## HfTi2Te6 [P-31m]
rVV10 results
bulk modulus K: 32 GPa